Relaxed structures from a DFT study of Te on Sb's site at the Ga core of the 90° Shockley partial in GaSb (F-43m)

They can include metastable forms and reference structures, such as a clean host or a free molecule. Learned potentials proposed many of the starting structures, and made any amorphous part.

The defect in the dipole's cell (Ga288Sb287Te, net moment 1 μB), relaxed in r2SCAN:
576
Lattice="21.2393 -21.3152 0.0118 23.7565 21.3152 -0.032 0 0 17.3492" pbc="T T T"
Sb 22.116 -18.205 0.019
Ga 24.588 -17.303 0.017
Sb 16.971 -14.64 0.014
Sb 24.484 -14.648 0.011
Ga 19.479 -13.751 0.016
Ga 26.948 -13.712 0.005
Sb 11.881 -11.101 0.023
Sb 19.443 -11.089 0.013
Sb 26.918 -11.073 0.001
Ga 21.952 -10.206 0.009
Sb 29.425 -7.565 -0.007
Sb 21.985 -7.546 0.01
Ga 16.987 -6.65 0.004
Ga 24.492 -6.654 0.004
Ga 31.916 -6.704 0.011
Ga 9.311 -6.631 0.02
Sb 31.957 -4.059 0.005
Sb 9.197 -3.956 0.024
Sb 17.112 -3.989 -0.002
Sb 24.611 -3.995 0.005
Ga 4.147 -3.104 0.022
Ga 19.664 -3.107 0.003
Ga 27.122 -3.096 -0.005
Sb 20.012 -0.46 0.006
Ga 1.236 0.453 0.045
Ga 22.528 0.458 -0.011
Sb 22.857 3.105 -0.001
Sb 38.346 3.055 0.005
Sb 15.509 3.229 0.002
Ga 17.994 4.05 0.003
Ga 25.385 4.01 -0.001
Ga 40.839 4.013 -0.006
Sb 33.096 6.598 0.017
Sb 18.062 6.683 0.004
Sb 25.503 6.668 -0.001
Ga 28.027 7.547 0.003
Ga 35.626 7.515 -0.005
Ga 20.549 7.563 -0.003
Sb 20.573 10.21 0
Sb 28.065 10.213 -0.001
Ga 15.612 11.046 0.018
Ga 23.061 11.107 -0.007
Ga 30.584 11.096 0.011
Sb 23.023 13.762 -0.01
Sb 30.558 13.77 -0.003
Ga 18.053 14.581 -0.018
Ga 25.515 14.655 -0.01
Sb 25.41 17.312 -0.016
Ga 20.401 18.184 -0.017
Sb 3.78 -0.448 0.109
Ga 8.512 0.488 0.082
Ga 33.074 3.902 0.054
Sb 15.585 13.679 0.052
Ga 34.455 -3.264 0.151
Ga 14.965 0.662 0.308
Sb 34.961 -0.688 0.616
Ga 12.707 0.666 1.388
Sb 13.249 -3.871 2.039
Sb 37.591 -0.638 1.952
Sb 11.86 3.148 2.03
Sb 30.627 -11.094 2.144
Ga 13.174 -6.569 2.102
Ga 15.879 -3.043 2.147
Sb 31.095 -0.492 2.121
Ga 26.273 0.457 2.107
Ga 42.514 0.468 2.149
Ga 7.018 4.069 2.139
Ga 14.28 4.14 2.138
Ga 9.415 7.597 2.1
Sb 21.653 17.287 2.149
Ga 24.12 18.194 2.149
Sb 18.383 -18.195 2.184
Ga 20.87 -17.293 2.187
Sb 20.749 -14.64 2.181
Sb 28.186 -14.611 2.157
Ga 15.654 -13.799 2.183
Ga 23.24 -13.753 2.177
Sb 15.651 -11.109 2.175
Sb 23.2 -11.098 2.174
Ga 33.127 -10.281 2.158
Ga 10.622 -10.172 2.195
Ga 18.174 -10.211 2.184
Ga 25.688 -10.199 2.173
Sb 33.115 -7.658 2.161
Sb 10.634 -7.471 2.188
Sb 18.213 -7.537 2.191
Sb 25.716 -7.548 2.171
Ga 20.741 -6.658 2.181
Ga 28.211 -6.669 2.161
Sb 5.456 -3.969 2.199
Sb 20.867 -3.996 2.188
Sb 28.306 -4.015 2.162
Ga 38.007 -3.246 2.16
Ga 23.394 -3.093 2.171
Ga 30.801 -3.149 2.179
Ga 7.962 -3.025 2.247
Sb 16.402 -0.425 2.241
Sb 23.721 -0.444 2.162
Ga 18.901 0.451 2.202
Sb 4.59 3.104 2.174
Sb 19.15 3.103 2.174
Sb 26.638 3.104 2.156
Ga 36.934 3.851 2.168
Ga 21.649 4.003 2.171
Ga 29.211 3.964 2.162
Sb 29.296 6.64 2.164
Sb 36.884 6.563 2.157
Sb 21.764 6.658 2.167
Sb 14.347 6.751 2.169
Ga 31.842 7.5 2.2
Ga 16.845 7.557 2.174
Ga 24.264 7.562 2.167
Sb 16.853 10.189 2.184
Sb 24.305 10.221 2.165
Sb 31.867 10.197 2.178
Ga 19.329 11.088 2.168
Ga 26.811 11.115 2.166
Sb 19.289 13.734 2.165
Sb 26.788 13.779 2.162
Ga 21.763 14.635 2.159
Ga 29.296 14.68 2.171
Sb 23.779 20.853 2.163
Ga 35.592 -6.813 2.258
Sb 35.57 -4.188 2.334
Ga 5.092 0.464 2.253
Sb 34.289 3.001 2.271
Sb 7.695 -0.359 2.433
Ga 33.564 0.426 2.552
Sb 12.663 -0.399 3.902
Ga 12.067 -2.991 4.248
Ga 38.681 0.445 4.205
Ga 10.664 4.114 4.237
Sb 16.969 -14.652 4.346
Sb 24.478 -14.653 4.346
Ga 19.478 -13.761 4.347
Ga 26.954 -13.759 4.341
Sb 19.447 -11.099 4.346
Sb 26.906 -11.115 4.337
Ga 14.392 -10.165 4.334
Ga 21.954 -10.214 4.342
Ga 29.388 -10.247 4.32
Sb 21.99 -7.555 4.342
Sb 29.384 -7.616 4.329
Sb 14.412 -7.469 4.312
Ga 31.883 -6.838 4.328
Ga 24.492 -6.654 4.338
Sb 31.887 -4.223 4.324
Sb 24.612 -3.999 4.334
Ga 27.118 -3.105 4.329
Sb 27.392 -0.453 4.312
Sb 41.252 -0.466 4.267
Ga 29.89 0.433 4.265
Ga 1.251 0.459 4.332
Sb 15.435 3.102 4.281
Sb 22.868 3.105 4.335
Sb 38.319 3.091 4.324
Sb 8.199 3.234 4.333
Ga 17.925 3.985 4.335
Ga 25.397 4.005 4.326
Ga 40.837 4.002 4.313
Sb 18.036 6.638 4.34
Sb 10.656 6.74 4.251
Sb 25.516 6.67 4.329
Ga 20.526 7.534 4.334
Ga 35.627 7.501 4.335
Ga 13.129 7.604 4.336
Ga 28.04 7.56 4.327
Sb 13.12 10.224 4.337
Sb 20.56 10.186 4.332
Sb 28.087 10.233 4.329
Ga 23.047 11.093 4.334
Ga 30.61 11.138 4.337
Sb 23.011 13.749 4.329
Sb 30.618 13.828 4.331
Ga 18.053 14.603 4.342
Ga 25.501 14.642 4.327
Sb 25.386 17.297 4.32
Ga 20.412 18.199 4.315
Sb 22.124 -18.203 4.354
Ga 24.596 -17.301 4.357
Sb 11.881 -11.112 4.357
Ga 16.959 -6.611 4.356
Ga 9.384 -6.51 4.365
Sb 39.216 -4.067 4.352
Sb 17.05 -3.938 4.371
Sb 9.409 -3.798 4.371
Ga 4.113 -3.115 4.355
Ga 19.624 -3.085 4.353
Sb 3.765 -0.455 4.353
Sb 19.978 -0.439 4.425
Ga 15.152 0.433 4.395
Ga 22.529 0.455 4.363
Sb 30.437 3.056 4.357
Ga 33.06 3.889 4.449
Sb 33.091 6.587 4.398
Ga 15.622 11.036 4.36
Sb 15.604 13.66 4.393
Ga 34.308 -3.291 4.496
Ga 8.798 0.676 4.709
Sb 33.833 -0.702 4.984
Ga 11.074 0.662 5.712
Sb 31.189 -0.654 6.287
Sb 37.68 -0.497 6.438
Ga 42.505 0.454 6.438
Sb 11.823 3.147 6.377
Ga 9.426 7.579 6.441
Sb 18.358 -18.206 6.519
Ga 20.852 -17.308 6.521
Sb 20.737 -14.651 6.52
Sb 28.186 -14.607 6.523
Ga 23.231 -13.765 6.517
Ga 15.701 -13.747 6.514
Sb 15.673 -11.074 6.499
Sb 23.189 -11.109 6.515
Sb 30.632 -11.101 6.485
Ga 10.622 -10.176 6.525
Ga 18.194 -10.198 6.511
Ga 25.678 -10.214 6.504
Ga 33.119 -10.247 6.517
Sb 25.699 -7.566 6.508
Sb 33.11 -7.623 6.523
Sb 10.633 -7.478 6.528
Sb 18.23 -7.535 6.507
Ga 20.754 -6.657 6.509
Ga 28.193 -6.703 6.5
Ga 13.167 -6.56 6.501
Sb 28.261 -4.061 6.504
Sb 5.426 -4.006 6.512
Sb 20.88 -4 6.505
Sb 13.219 -3.868 6.496
Ga 30.749 -3.249 6.471
Ga 37.964 -3.16 6.501
Ga 7.917 -3.051 6.515
Ga 23.407 -3.098 6.504
Sb 23.747 -0.451 6.516
Ga 26.257 0.474 6.497
Sb 4.589 3.116 6.515
Sb 19.125 3.091 6.508
Sb 26.619 3.118 6.504
Ga 14.307 4.013 6.466
Ga 21.638 3.989 6.5
Ga 29.173 4.001 6.496
Ga 37.035 3.983 6.525
Ga 7.031 4.075 6.527
Sb 21.757 6.649 6.502
Sb 14.332 6.659 6.484
Sb 29.281 6.666 6.505
Sb 36.948 6.652 6.503
Ga 16.82 7.528 6.508
Ga 24.262 7.546 6.498
Ga 31.819 7.538 6.536
Sb 16.845 10.167 6.526
Sb 24.3 10.206 6.499
Sb 31.859 10.221 6.514
Ga 19.327 11.063 6.501
Ga 26.806 11.094 6.498
Sb 19.298 13.708 6.496
Sb 26.774 13.756 6.494
Ga 21.763 14.644 6.496
Ga 29.278 14.649 6.493
Sb 21.659 17.3 6.489
Ga 24.129 18.207 6.49
Sb 23.814 20.87 6.475
Ga 35.599 -6.798 6.566
Sb 35.568 -4.171 6.617
Ga 15.811 -3.006 6.56
Sb 7.333 -0.435 6.612
Ga 4.854 0.456 6.563
Ga 18.672 0.452 6.585
Sb 34.516 3.054 6.615
Sb 16.069 -0.347 6.741
Ga 35.226 0.473 6.887
Sb 11.069 -0.414 8.21
Ga 30.115 0.442 8.543
Sb 14.445 -7.518 8.646
Sb 39.206 -4.094 8.649
Ga 11.708 -3.007 8.559
Sb 27.532 -0.456 8.609
Sb 41.384 -0.466 8.639
Ga 38.891 0.422 8.581
Sb 30.469 3.086 8.638
Ga 10.682 4.095 8.561
Sb 10.649 6.719 8.607
Ga 13.133 7.562 8.647
Sb 22.115 -18.206 8.693
Ga 24.586 -17.305 8.689
Sb 16.97 -14.64 8.689
Sb 24.485 -14.649 8.685
Ga 19.479 -13.751 8.691
Ga 26.949 -13.713 8.678
Sb 11.88 -11.101 8.698
Sb 19.442 -11.088 8.687
Sb 26.918 -11.074 8.675
Ga 14.403 -10.198 8.673
Ga 21.951 -10.205 8.683
Ga 29.41 -10.208 8.653
Sb 29.426 -7.565 8.668
Sb 21.984 -7.546 8.684
Ga 24.491 -6.653 8.678
Ga 31.917 -6.704 8.686
Ga 9.3 -6.626 8.694
Ga 16.983 -6.647 8.678
Sb 31.958 -4.058 8.679
Sb 9.211 -3.96 8.695
Sb 17.106 -3.986 8.672
Sb 24.61 -3.994 8.679
Ga 4.145 -3.104 8.695
Ga 19.658 -3.106 8.678
Ga 27.121 -3.096 8.669
Sb 20.01 -0.46 8.677
Ga 8.6 0.438 8.746
Ga 1.235 0.452 8.718
Ga 22.525 0.457 8.663
Sb 8.266 3.113 8.659
Sb 22.856 3.104 8.673
Sb 38.346 3.056 8.68
Sb 15.52 3.237 8.675
Ga 33.074 3.902 8.729
Ga 25.383 4.008 8.673
Ga 40.839 4.014 8.669
Ga 17.999 4.059 8.677
Sb 33.096 6.598 8.692
Sb 18.068 6.69 8.678
Sb 25.501 6.666 8.673
Ga 28.024 7.544 8.677
Ga 35.626 7.517 8.67
Ga 20.553 7.568 8.672
Sb 13.126 10.187 8.655
Sb 20.575 10.213 8.674
Sb 28.062 10.209 8.673
Ga 15.613 11.048 8.693
Ga 23.062 11.108 8.667
Ga 30.579 11.093 8.686
Sb 15.586 13.681 8.727
Sb 23.023 13.763 8.665
Sb 30.553 13.763 8.671
Ga 18.054 14.582 8.656
Ga 25.514 14.655 8.664
Sb 25.409 17.312 8.658
Ga 20.403 18.185 8.658
Ga 34.456 -3.264 8.826
Sb 3.774 -0.449 8.778
Ga 14.953 0.68 9.016
Sb 34.964 -0.687 9.291
Ga 12.663 0.67 10.006
Sb 37.594 -0.639 10.624
Sb 13.229 -3.861 10.681
Sb 11.879 3.157 10.697
Sb 28.186 -14.615 10.827
Sb 23.2 -11.098 10.847
Sb 30.628 -11.096 10.819
Ga 33.127 -10.282 10.832
Ga 25.688 -10.198 10.846
Sb 33.115 -7.658 10.835
Sb 25.715 -7.548 10.845
Ga 28.211 -6.669 10.835
Ga 13.172 -6.552 10.774
Sb 28.306 -4.015 10.837
Ga 38.008 -3.247 10.834
Ga 23.393 -3.092 10.845
Ga 15.86 -3.046 10.819
Sb 31.094 -0.492 10.795
Sb 23.72 -0.443 10.835
Ga 26.272 0.457 10.781
Ga 42.516 0.468 10.826
Sb 4.589 3.104 10.845
Sb 19.152 3.103 10.847
Sb 26.637 3.104 10.83
Ga 36.934 3.851 10.843
Ga 21.649 4.003 10.845
Ga 29.21 3.964 10.836
Ga 7.019 4.063 10.789
Ga 14.288 4.154 10.805
Sb 29.295 6.64 10.838
Sb 36.884 6.563 10.832
Sb 21.764 6.658 10.841
Sb 14.354 6.762 10.841
Ga 9.414 7.594 10.77
Ga 16.85 7.565 10.847
Ga 24.264 7.561 10.842
Sb 24.304 10.22 10.84
Ga 19.332 11.091 10.843
Ga 26.809 11.113 10.84
Sb 19.29 13.736 10.84
Sb 26.785 13.776 10.836
Ga 21.764 14.637 10.834
Ga 29.292 14.677 10.842
Sb 21.653 17.288 10.824
Ga 24.121 18.195 10.824
Sb 23.781 20.854 10.84
Sb 18.383 -18.196 10.859
Ga 20.87 -17.294 10.861
Sb 20.749 -14.641 10.855
Ga 15.653 -13.798 10.859
Ga 23.24 -13.753 10.85
Sb 15.65 -11.107 10.851
Ga 10.621 -10.168 10.869
Ga 18.174 -10.21 10.858
Sb 10.634 -7.469 10.856
Sb 18.212 -7.537 10.864
Ga 35.592 -6.813 10.933
Ga 20.74 -6.658 10.855
Sb 5.452 -3.973 10.872
Sb 20.866 -3.995 10.861
Ga 30.801 -3.148 10.854
Ga 7.956 -3.029 10.903
Sb 16.416 -0.431 10.914
Ga 18.908 0.449 10.878
Ga 5.074 0.462 10.925
Sb 34.288 3.001 10.945
Ga 31.841 7.5 10.875
Sb 16.856 10.194 10.858
Sb 31.867 10.197 10.851
Sb 35.57 -4.188 11.009
Sb 7.66 -0.366 11.072
Ga 33.563 0.426 11.227
Sb 12.685 -0.389 12.536
Ga 12.064 -2.977 12.897
Sb 41.251 -0.465 12.942
Ga 29.889 0.433 12.939
Ga 38.679 0.445 12.88
Sb 15.441 3.105 12.946
Ga 10.672 4.115 12.892
Sb 10.657 6.741 12.924
Sb 22.123 -18.204 13.029
Ga 24.594 -17.3 13.025
Sb 16.969 -14.653 13.021
Sb 24.478 -14.652 13.02
Ga 19.479 -13.761 13.022
Ga 26.953 -13.758 13.009
Sb 11.881 -11.111 13.03
Sb 19.447 -11.1 13.02
Sb 26.906 -11.115 13.01
Ga 14.391 -10.162 13.009
Ga 21.954 -10.214 13.017
Ga 29.389 -10.247 12.993
Sb 21.99 -7.555 13.016
Sb 29.384 -7.617 13.003
Sb 14.411 -7.464 12.981
Ga 31.883 -6.839 13.003
Ga 24.492 -6.654 13.012
Ga 16.959 -6.612 13.03
Ga 9.385 -6.51 13.032
Sb 31.887 -4.224 12.998
Sb 39.216 -4.067 13.028
Sb 24.612 -3.999 13.008
Sb 17.051 -3.94 13.036
Sb 9.409 -3.796 13.029
Ga 4.113 -3.116 13.027
Ga 19.625 -3.086 13.026
Ga 27.118 -3.105 13.003
Sb 3.763 -0.456 13.033
Sb 27.392 -0.452 12.986
Ga 1.249 0.459 13.014
Ga 22.535 0.455 13.039
Sb 22.869 3.105 13.011
Sb 30.437 3.057 13.031
Sb 38.319 3.091 12.999
Sb 8.197 3.248 12.996
Ga 17.93 3.988 13.008
Ga 25.398 4.006 13.001
Ga 40.837 4.002 12.988
Sb 18.038 6.639 13.013
Sb 25.516 6.67 13.004
Ga 20.527 7.535 13.008
Ga 35.627 7.501 13.01
Ga 13.131 7.604 13.008
Ga 28.04 7.56 13.002
Sb 13.12 10.225 13.013
Sb 20.561 10.187 13.006
Sb 28.087 10.234 13.003
Ga 15.622 11.036 13.035
Ga 23.048 11.094 13.009
Ga 30.611 11.139 13.01
Sb 23.011 13.749 13.004
Sb 30.618 13.829 13.002
Ga 18.053 14.603 13.017
Ga 25.501 14.641 13.002
Sb 25.386 17.297 12.996
Ga 20.412 18.199 12.99
Sb 19.987 -0.44 13.1
Ga 15.164 0.438 13.059
Ga 33.06 3.889 13.124
Sb 33.091 6.588 13.072
Sb 15.604 13.66 13.068
Ga 34.308 -3.291 13.171
Ga 8.721 0.675 13.337
Sb 33.83 -0.702 13.659
Ga 11.034 0.745 14.235
Sb 31.187 -0.655 14.961
Sb 13.23 -3.859 15.144
Ga 30.749 -3.25 15.145
Sb 37.677 -0.497 15.113
Ga 42.502 0.454 15.115
Sb 11.825 3.16 15.054
Ga 14.32 4.01 15.133
Ga 9.427 7.578 15.113
Sb 18.358 -18.206 15.195
Ga 20.852 -17.308 15.196
Sb 20.737 -14.651 15.195
Sb 28.183 -14.599 15.195
Ga 23.231 -13.765 15.192
Ga 15.701 -13.748 15.188
Sb 15.674 -11.075 15.172
Sb 23.189 -11.109 15.189
Sb 30.632 -11.102 15.159
Ga 10.623 -10.177 15.199
Ga 18.195 -10.199 15.186
Ga 25.678 -10.215 15.177
Ga 33.119 -10.247 15.192
Sb 25.699 -7.566 15.182
Sb 33.11 -7.623 15.198
Sb 10.634 -7.477 15.197
Sb 18.232 -7.536 15.18
Ga 35.598 -6.798 15.241
Ga 20.756 -6.658 15.183
Ga 28.193 -6.703 15.174
Ga 13.167 -6.562 15.174
Sb 28.261 -4.061 15.178
Sb 5.425 -4.006 15.187
Sb 20.882 -4.001 15.178
Ga 37.963 -3.16 15.176
Ga 7.922 -3.066 15.172
Ga 23.409 -3.098 15.179
Ga 15.829 -3.011 15.231
Sb 23.751 -0.451 15.193
Ga 4.851 0.461 15.243
Ga 26.26 0.475 15.173
Sb 4.586 3.119 15.188
Sb 19.127 3.094 15.183
Sb 26.62 3.119 15.179
Ga 21.64 3.99 15.175
Ga 29.174 4.001 15.171
Ga 37.035 3.982 15.2
Ga 7.022 4.086 15.187
Sb 14.331 6.657 15.157
Sb 21.758 6.65 15.177
Sb 29.282 6.667 15.179
Sb 36.948 6.652 15.177
Ga 16.82 7.526 15.182
Ga 24.263 7.547 15.173
Ga 31.82 7.538 15.21
Sb 16.845 10.166 15.201
Sb 24.302 10.207 15.174
Sb 31.859 10.222 15.188
Ga 19.326 11.062 15.175
Ga 26.808 11.096 15.172
Sb 19.297 13.707 15.171
Sb 26.776 13.758 15.168
Ga 21.763 14.643 15.171
Ga 29.281 14.648 15.166
Sb 21.658 17.3 15.164
Ga 24.128 18.206 15.165
Sb 23.811 20.869 15.154
Sb 35.567 -4.172 15.292
Sb 7.339 -0.445 15.28
Ga 18.688 0.455 15.259
Sb 34.516 3.054 15.29
Sb 16.084 -0.354 15.398
Ga 35.223 0.472 15.562
Te 11.053 -0.429 16.873
Ga 30.116 0.442 17.218
Ga 10.688 4.101 17.24
Ga 14.404 -10.2 17.346
Ga 29.41 -10.208 17.328
Sb 14.447 -7.519 17.318
Sb 39.205 -4.094 17.324
Ga 11.731 -3.125 17.251
Sb 27.534 -0.456 17.284
Sb 41.38 -0.467 17.314
Ga 38.887 0.421 17.257
Sb 30.47 3.087 17.313
Sb 8.259 3.153 17.333
Sb 10.648 6.723 17.284
Ga 13.135 7.561 17.323
Sb 13.126 10.186 17.33
